First-principles data

Hf2Ti5IrSi8 (Pm) (+2.4% biaxial strain in the (010) plane) was studied in PET-OMat-S (machine-learned potential), where its total energy per atom referenced to zero strain equals 12.84 meV atom⁻¹ and its direction-averaged in-plane stress σip (positive for tension) equals 5.199 GPa. Within PBE+D3(BJ), Be3MgO4 (No. 121) ((100) plane strained biaxially by -1.5%, remaining dimensions unchanged) is found to have a total energy per atom referenced to zero strain of 4.759 meV atom⁻¹ and a direction-averaged in-plane stress σip (positive for tension) of -6.583 GPa. Within PBE+D4, Cd5ZnS3Se3 (No. 156) (+1% (0001) biaxial strain) is found to have a total energy per atom referenced to zero strain of 1.364 meV atom⁻¹ and a direction-averaged in-plane stress σip (positive for tension) of 0.809 GPa. A 2D form of VPBr (biaxially strained in plane by +1%) was studied in MACE-MPA-0 (machine-learned potential), where its total energy per atom referenced to zero strain equals 1.351 meV atom⁻¹ and its average in-plane stress (tensile positive) equals 0.650 N/m. Sn2SiGe3 (No. 156) (+2% (0001) biaxial strain) was studied in PET-MAD-S 1.6 (machine-learned potential), where its total energy per atom referenced to zero strain equals 7.613 meV atom⁻¹ and its direction-averaged in-plane stress σip (positive for tension) equals 2.262 GPa. silicon carbide (SiC) (No. 38) (+3% (001) biaxial strain) was studied in Tersoff (force field), where its total energy per atom referenced to zero strain equals 21.98 meV atom⁻¹ and its direction-averaged in-plane stress σip (positive for tension) equals 10.64 GPa. BaPt5 (No. 191) (-1% (0001) biaxial strain) was studied in MACE-MPA-0 (machine-learned potential), where its total energy per atom referenced to zero strain equals 2.767 meV atom⁻¹ and its direction-averaged in-plane stress σip (positive for tension) equals -2.272 GPa. Ga2AlAs3 (No. 44) (+4.5% (001) biaxial strain) was studied in PET-OMat-S (machine-learned potential), where its total energy per atom referenced to zero strain equals 28.40 meV atom⁻¹ and its direction-averaged in-plane stress σip (positive for tension) equals 3.987 GPa. Within r2SCAN, InGa2AlSb4 (No. 25) (-1.5% strain along the [100] axis, no transverse cell relaxation) is found to have a total energy per atom referenced to zero strain of 2.104 meV atom⁻¹ and a tension-positive uniaxial stress of -1.503 GPa. Fe3Co2Mn (No. 123) (-3% (001) biaxial strain) was studied in PET-OMat-S (machine-learned potential), where its total energy per atom referenced to zero strain equals 16.47 meV atom⁻¹ and its direction-averaged in-plane stress σip (positive for tension) equals -7.496 GPa. Ge9Si (No. 160) (uniaxially strained by +1% along [11-20]) was studied in MACE-MPA-0 (machine-learned potential), where its total energy per atom referenced to zero strain equals 0.799 meV atom⁻¹ and its tension-positive uniaxial stress equals 1.106 GPa. Within GFN1-xTB (tight binding), a 2D form of Zr2SnPtSe8 (uniaxial strain εxx = +1.6%, x ∥ shortest lattice vector) is found to have a total energy per atom referenced to zero strain of 1.168 meV atom⁻¹ and a σ2D (uniaxial, tensile positive) of 0.615 N/m. LaOs3Si2 (P6/mmm) (-1% uniaxial strain along [11-20]) was studied in PET-OMat-S (machine-learned potential), where its total energy per atom referenced to zero strain equals 0.729 meV atom⁻¹ and its tension-positive uniaxial stress equals -1.442 GPa. Within PET-MAD-S 1.6 (machine-learned potential), a sheet of Sn4Se3STe4 (-1% biaxial strain in its plane) is found to have a total energy per atom referenced to zero strain of 1.946 meV atom⁻¹ and an average in-plane stress (tensile positive) of -0.705 N/m. Within EAM (force field), Au2Cu (No. 164) (+1.5% (0001) biaxial strain) is found to have a total energy per atom referenced to zero strain of 4.677 meV atom⁻¹ and a direction-averaged in-plane stress σip (positive for tension) of 3.147 GPa. Within PET-MAD-S 1.6 (machine-learned potential), monoclinic tungsten diphosphide (+3% strain along the [010] axis, no transverse cell relaxation) is found to have a total energy per atom referenced to zero strain of 9.691 meV atom⁻¹ and a tension-positive uniaxial stress of 6.578 GPa. Within MACE-MPA-0+D3(BJ) (machine-learned potential), GaAlNP (No. 156) (uniaxially strained by -3% along [11-20]) is found to have a total energy per atom referenced to zero strain of 4.614 meV atom⁻¹ and a tension-positive uniaxial stress of -3.206 GPa. Cd4S3Se (No. 8) ((001) plane strained biaxially by -4.5%, remaining dimensions unchanged) was studied in PET-OMAD-S (machine-learned potential), where its total energy per atom referenced to zero strain equals 44.71 meV atom⁻¹ and its direction-averaged in-plane stress σip (positive for tension) equals -6.833 GPa. Within PET-OMat-S (machine-learned potential), Y3ReB7 (No. 63) ((001) plane strained biaxially by -2.4%, remaining dimensions unchanged) is found to have a total energy per atom referenced to zero strain of 18.29 meV atom⁻¹ and a direction-averaged in-plane stress σip (positive for tension) of -10.81 GPa. Within MACE-MPA-0+D3(BJ) (machine-learned potential), stannite-type CZTS (uniaxially strained by -1.6% along [001]) is found to have a total energy per atom referenced to zero strain of 0.607 meV atom⁻¹ and a tension-positive uniaxial stress of -0.617 GPa. Al2NP (No. 160) (uniaxially strained by +2% along [1-100]) was studied in PET-MAD-S 1.6 (machine-learned potential), where its total energy per atom referenced to zero strain equals 3.054 meV atom⁻¹ and its tension-positive uniaxial stress equals 3.236 GPa. Ge7Si3 (No. 160) (+4.5% strain along the [0001] axis, no transverse cell relaxation) was studied in GFN1-xTB (tight binding), where its total energy per atom referenced to zero strain equals 17.85 meV atom⁻¹ and its tension-positive uniaxial stress equals 5.019 GPa. Within PBE, HZO (HfZrO4) (No. 115) (+2.4% (001) biaxial strain) is found to have a total energy per atom referenced to zero strain of 20.99 meV atom⁻¹ and a direction-averaged in-plane stress σip (positive for tension) of 12.06 GPa. hafnium titanate (HfTiO4) (No. 47) (+1.5% strain along the [010] axis, no transverse cell relaxation) was studied in PET-OMat-S (machine-learned potential), where its total energy per atom referenced to zero strain equals 3.377 meV atom⁻¹ and its tension-positive uniaxial stress equals 6.026 GPa.